Crystal & Space group & System & Method & Remark & Result \\
\hline
TaInSe2 & No. 187 & r2SCAN-optimized geometry & HSE06 hybrid DFT & the lattice has imaginary phonons at 295 K in one or more functionals & a-axis ρ₀λ figure of merit in the constant-mean-free-path approximation 18.9 ×10⁻¹⁶ Ω m²; resistivity–mean free path product for transport along c, constant-λ approximation 36.0 ×10⁻¹⁶ Ω m²; product of bulk resistivity and electron mean free path ρ0λ (constant λ, conductivity averaged over directions) 22.5 ×10⁻¹⁶ Ω m² \\
the reaction AlH(CH3)2Cl* + Rh(CO)2* → Al(CH3)2Cl* + RhH(CO)2* on Al/Rh-terminated RhAl(110) & - & - & harmonic transition-state theory on optB88-vdW//rev-vdW-DF2 & the same calculation in rev-vdW-DF2 missed its lab check on barriers; the saddle has no imaginary mode on a rigid slab; the barrier may be far too high, as the path may not begin at the reactant's lowest pose & log10(k_rev/s⁻¹) at 300 °C, per site at unit coverages 8.1 \\
amorphous phase of In-Ga-Zn-O with 2:1:1 cation stoichiometry & - & In atom (bonded to 5 O at 2.08 to 2.17 Å), pristine structure from quench run 1 & HSE06 on r2SCAN geometries & such values missed their lab check, which had only other elements; a learned potential made the glass & nuclear quadrupole interaction constant C_Q(¹¹⁵In) 131 MHz \\
fcc Au(111) / bcc W(110) junction & - & bottom-up layer order, 14:15 surface-cell ratio, up to 1.3% applied strain, close-packed rows parallel & RPBE & the same calculation in r2SCAN missed its lab check; an idealized interface & W_adh, W on Au 2.55 J m-2 \\
ferroelectric LN & No. 161 & substitutional W on the Li site (WLi) & HSE06 hybrid DFT & an unsure finite-size correction & no-phonon line energy for hole trapping by the defect in charge state +4 3.53 eV; relaxation energy for hole capture in charge state +4 1.33 eV; avg. phonon energy (h⁺ capture at q = +4) 78 meV; lower-bound estimate of the Huang–Rhys parameter S for hole trapping in charge state +4 17.0; classical NMP hole-capture barrier (initial charge state +4) 0.92 eV; PL band maximum ħω_max for radiative capture of a VBM hole in charge state +4 2.21 eV \\
gas-phase dissociative electron attachment e⁻ + (SiMeCl2)2 → CH3SiClSiCl2CH3 + Cl⁻ & - & parent molecule: 1,1,2,2-tetrachloro-1,2-dimethyldisilane & PBE0-D3(BJ)//ωB97X-D3(BJ) & not checked against measurements & 0 K thermochemical limit for the reaction 1.10 eV \\
corundum-type gallium(III) oxide & - & substitutional La on the Ga site (LaGa) & DD-RSH-CAM & - & 300 K emission peak width (FWHM) for capture of a CBM electron by the +1 charge state 0.81 eV \\
first transition state in the aqueous cleavage of the Nb-N bond of NbO(OH)2-NHNbO(OH)2 (a cluster model of the oxidised surface of a nitride of Nb) by HCl & - & 3 further explicit waters, etchant at 1 mol/L, its parts already together, a path on which the metal first binds the new group; at this point: Nb-Cl forms & ωB97M-V/SMD//B3LYP-D4 & - & WBI of the Nb–N bond to the leaving group 0.56; IAO atomic charge at the Nb centre 1.84 e; partial charge on the leaving nitrogen from intrinsic atomic orbital analysis -0.96 e; WBI of the forming Nb–Cl bond 0.14 \\
formation of Pt(CH2CHCH2)* and CH3CHCH2* from Pt(CH2CHCH2)2* and H* on the Si-terminated (011) facet of PtSi (unit cell with b < a < c) & - & - & harmonic transition-state theory on optB88-vdW//rev-vdW-DF2 & the same calculation in rev-vdW-DF2 missed its lab check on barriers; the saddle is only one stage's, and another may be higher; DFT didn't follow the whole path & log10 of the forward rate constant in s⁻¹ at 200 °C, per site at unit coverages -6.5; log10 of the forward rate constant in s⁻¹ at 300 °C, per site at unit coverages -3.1; log10 of the forward rate constant in s⁻¹ at 400 °C, per site at unit coverages -0.8; log10(k_rev/s⁻¹) at 300 °C, per site at unit coverages -2.9 \\
polar orthorhombic (Pca21) HfO2 with Ba on 6.25% of the cation sites and compensating vacancies on 3.12% of the O sites & - & (001) film at 0% biaxial strain, one quasi-random Hf30Ba2O62 cell, single domain, axis 1 the long one and 3 along the polarization as counted from fluorite & DFT (PBEsol) & not checked against measurements & elastic stiffness coefficient c11 (Voigt notation) 344 GPa; elastic stiffness coefficient c22 (Voigt notation) 324 GPa; elastic stiffness coefficient c33 (Voigt notation) 336 GPa; elastic stiffness coefficient c23 (Voigt notation) 108 GPa; elastic stiffness coefficient c13 (Voigt notation) 104 GPa; elastic stiffness coefficient c12 (Voigt notation) 126 GPa \\
loss of CH3CH(CH2)CH3 from Ti(CH3CH(CH2)CH3)Br3* to form TiBr3* + CH3CH(CH2)CH3* on γ-TiAl(110) (Al-terminated) & - & - & rev-vdW-DF2 & this method puts whole depositions too far uphill & reaction energy E_rxn, non-interacting separate adsorbates 0.22 eV \\
zb-GaN:Sc with Sc on 20.8% of cation sites & - & no applied stress, one SQS realization with cell contents Ga38Sc10N48 & DFT (PBEsol) & not checked against measurements & energy relative to the wurtzite-type (B4) structure 38.3 meV per formula unit \\
amorphous InGaZnO4 cooled from the melt at 3 K/ps & - & Ga atom (bonded to 4 O; 2.76 Å from the defect) at an O vacancy holding two H (charge 0; as two H on metals; the missing O was bonded to 1 In, 1 Ga and 1 Zn; nearest metals Zn at 2.1 Å, In at 2.1 Å, Zn at 2.7 Å, Ga at 3.0 Å and Ga at 3.1 Å) & LAK on r2SCAN geometries & such values missed their lab check; a learned potential made the glass & NQCC C_Q for Ga-71 28.5 MHz \\
water-induced Ga–As bond scission in aqueous Ga(OH)2(H2O)-AsH2 (a molecular model of GaAs) & - & hydrolyzed in pure water, 3 more waters included explicitly & DLPNO-CCSD(T)/CBS//B3LYP-D4 plus ωB97M-V/SMD solvation & this method missed its lab check; the change with temperature is unreliable; rough, as its top isn't a saddle; the metal has fewer neighbors than in many solids, so may react far more easily than its film; the metal may hold too few waters; ωB97M-V's barriers on metals are below measured ones & log10(k_Eyring/s⁻¹) per bond at 80 °C in pure water -1.6; log10(k_Eyring/s⁻¹) per bond at 160 °C in pure water -0.6 \\
copper & No. 225 & manganese as a solute on the (111) face, Mn substituting for a surface-layer Cu atom at the foot of the close-packed B-type step (triangular microfacet) on unreconstructed vicinal (332), terrace width 11.7 Å, one Mn per 7.6 Å of step & DFT (PBEsol) & - & Mn site moment, m(Mn) 3.5 μ_B \\
molybdenum & No. 229 & freestanding 1.18-nm-diameter nanowire oriented along the [111] direction, 19-atom repeat unit & PBEsol on rescaled r2SCAN geometries & - & Fermi-level DOS per atom 0.959 states/(eV atom) \\
gaseous Ti(OtBu)3⁻ & - & singlet, anion of: tris(tert-butoxo)titanium & ωB97X-D3(BJ) & - & smallest titanium–oxygen internuclear separation (central atom to ligand) 1.840 angstrom; maximum Ti–O distance (central atom to ligand) 1.863 angstrom; smallest O–Ti–O bond angle 118 degrees; maximum bond angle θ(O-Ti-O) 122 degrees \\
alpha-aluminium fluoride & - & substitutional Ce on the Al site (CeAl) & r2SCAN meta-GGA & this charge state isn't settled & closest cerium–fluorine distance, charge state +1 2.12 angstrom; cerium displacement from the lattice site in the +1 charge state 0.00 angstrom; closest cerium–fluorine distance, charge state 0 2.22 angstrom; cerium displacement from the lattice site in the 0 charge state 0.00 angstrom \\
amorphous SiO2 with 4.1 OH/nm² & - & bis(ethylbenzene)molybdenum adsorbed on a full inhibitor layer of (dimethylamino)trimethylsilane (bound by SiMe3(NMe2) + H* → SiC3H9* + C2H7N; 2.8 per nm²), A = 1.45 nm², P = 10 Pa & transition-state theory on optB88-vdW//r2SCAN+rVV10 & not checked against measurements; one patch of a glass that a learned potential made; the slab has a lower form; with estimated vibrations & log10(equilibrium coverage) of the molecularly adsorbed species at 250 °C, as a fraction of sites and with reactions neglected -6.0 \\
amorphous Al2O3 with 7.2 F atoms/nm² & - & O atom (bonded to C, and to Al of the surface) of intact adsorbed acetic acid, surface coverage 0.90 nm⁻² & r2SCAN ΔSCF on r2SCAN+rVV10 geometries & its lab check passed, but had no case like this; one small patch, and a learned potential made the glass; the surface is metastable, as it has a lower form & O 1s core-electron binding energy (CEBE) from the adsorbate-free substrate's vacuum level on a scale anchored to one measured line 540.08 eV; XPS chemical shift of O 1s from the substrate component 2.36 eV; O 1s CLS in the initial-state approximation, relative to the substrate peak 1.53 eV; final-state (screening) contribution to the O 1s binding energy shift from the substrate line 0.83 eV \\
the gas-phase dissociative ionization e⁻ + SiCl3(OiPr) → SiCl2(OiPr) + Cl⁺ + 2 e⁻ & - & - & PBE0-D3(BJ)//ωB97X-D3(BJ) & not checked against measurements & 0 K thermochemical limit for the reaction 17.67 eV \\
amorphous In-Ga-Zn oxide (In:Ga:Zn = 2:1:2) & - & Ga atom (bonded to 5 O; 3.36 Å from the defect) at an O vacancy holding one H (charge +1; as H on metal; the missing O was bonded to 2 In and 2 Zn; nearest metals Zn at 1.8 Å, Zn at 1.9 Å, In at 2.2 Å, In at 2.6 Å and Ga at 3.4 Å) & LAK on r2SCAN geometries & such values missed their lab check; a learned potential made the glass & NQCC C_Q for Ga-71 -13.2 MHz \\
gas-phase reaction HfH(NMe2)3 → HfH(NMe2)2 + NMe2 & - & - & a collision-limit estimate on ωB97M-V//PBE0-D3(BJ) & not checked against measurements & upper-bound log10 k(p→∞) at 200 °C, with k in s⁻¹ -25.5; upper-bound log10 k(p→∞) at 300 °C, with k in s⁻¹ -17.5; upper-bound log10 k(p→∞) at 400 °C, with k in s⁻¹ -12.0 \\
CH2CC* on Al/Sc-terminated Al3Sc(111) & - & - & r2SCAN+rVV10//rev-vdW-DF2 & the same calculation in rev-vdW-DF2 missed its lab check & E_form using CH4 gas and H2 gas as references 4.53 eV \\
Ge(111), with one H on each top Ge atom & - & etch step (*Ge)3GeF + HF(g) + H2O(g) → (*Ge)2GeF2 + *GeH + H2O(g) (HF breaking the Ge-Ge back bond, with H2O as the proton's relay), 1.25 nm² cell & rev-vdW-DF2//r2SCAN+rVV10 & not checked against measurements & pre-reaction coadsorption energy of the two molecules (negative values indicate binding) -0.91 eV; ΔE (separated reactants → separated products) 0.35 eV; reaction energy ΔEr (free reactants to adsorbed products, desorption excluded) 0.06 eV; desorption energy of the gas-phase product 0.29 eV \\
TaC & Fm-3m & Si migration by the vacancy mechanism, on Ta's site, paired with a vacancy of Ta & optB86b-vdW on r2SCAN geometries & not checked against measurements & vacancy–solute binding energy, positive for attraction 0.09 eV \\
gallium(III) nitride & - & N self-interstitial (N_{i}), charge +1, spin 1, about Cs symmetry, nucleus: Ga with 4 N at 1.96 Å, 2.91 Å from the atom with the most spin & HSE06 hybrid DFT & - & CQ(⁶⁹Ga) 2.43 MHz; η_EFG 0.82; local spin population from Voronoi analysis 0.002 electrons; l = 0 projected spin population in the atom's PAW sphere -0.001 electrons; p-orbital spin population in the atom's PAW sphere -0.001 electrons; d-orbital spin population in the atom's PAW sphere 0.001 electrons \\
gaseous fluorodimethylaluminium (AlMe2F) & - & Al atom (bonded to F and 2 C), isolated molecule & HSE06 ΔSCF on r2SCAN+rVV10 geometries & its lab check passed, but lacked some of these elements; its calibration, in a metal, may not carry over & Al 2p3/2 BE (vs. E_vac, one-point calibration to experiment) 80.46 eV \\
amorphous Si3N4, surface groups: 4.3 NH2/nm² + 4.3 NH/nm² & - & MoCl5 adsorbed on a full inhibitor layer of 1,2-ethanedithiol (bound by ethanedithiol + NH2* → C2H5S2* + NH3; 3.4 per nm²), supercell area of 1.16 nm² & r2SCAN+rVV10 & one patch of a glass that a learned potential made; the reference layer relaxed to a lower form; the slab has a lower form & smallest separation between an Mo atom of the molecule and an S atom of an inhibitor 2.67 angstrom; height of the precursor's Mo relative to the undisturbed layer's topmost non-H atom 1.9 angstrom; net molecular charge in the adsorbed state (Bader partitioning) -0.20 e \\
Si-terminated Mo3Si(110) with one Si atom in the surface plane replaced by Cu & - & - & r2SCAN+rVV10 on rescaled rev-vdW-DF2 geometries & the same calculation in rev-vdW-DF2 missed its lab check on pure metals & Cu-for-Si substitution energy vs. solid copper and silicon 2.02 eV; E_seg (vs. equivalent site 3.2 Å deep, negative when this site is preferred) 0.51 eV \\
Si substituting for Co at the coincidence interface of Si-terminated CoSi2(111) with two sheets of graphene & - & one antisite atom per 1.10 nm², matched at 3:7 surface cells, rotated by 10.9°, graphene strained by 0.1% and 0.1% & r2SCAN+rVV10 & not checked against measurements; an idealized interface, with no sites tried inside the graphene & impurity segregation energy at the most favourable site with respect to a substitutional lattice site in bulk CoSi2 (negative = exothermic) -1.33 eV \\
CoSi2 & Fm-3m & fluorite-type structure, under a constant hydrostatic pressure of 4 GPa, in tension along [100], other stresses relaxed, stress and strain counted from the hydrostatic state & DFT (PBEsol) & - & true tensile stress at 1% strain 1.44 GPa; true tensile stress at 2.5% strain 3.38 GPa; true tensile stress at 5% strain 6.29 GPa; true tensile stress at 7.5% strain 9.10 GPa; true tensile stress at 10% strain 11.7 GPa; true tensile stress at 12.5% strain 14.1 GPa \\